{"compound": "diamond-cubic germanium", "space_group": "Fd-3m", "system": "Be at a substitutional site, defect charge -2, -43m point symmetry, lattice constant taken from experiment", "method": "r²SCAN", "mean bond length d_Be–Ge from the defect Be to its 4 nearest Ge atoms (64-atom host supercell, 1×1×1 k-mesh) [angstrom]": 2.244, "total spin moment m_spin [μ_B]": 0}